{"formula": "orthorhombic CuAlSiSe₄", "sg": "No. 23", "xc": "HSE06+D3", "average volume per atom [Å^3/atom]": 21}